First-principles data

With PET-MAD-S 1.6 (machine-learned potential), we obtain for Pb5Se4Te (R-3m) (at 4 GPa) (remark: without LO-TO splitting) a top zone-centre optical mode of 171 cm⁻¹.
Calculations on BaIn3Mg (I-4m2) (-1% isotropic strain within the (001) plane) with SevenNet-0 (machine-learned potential) (remark: without LO-TO splitting) yield a top zone-centre optical mode of 167 cm⁻¹.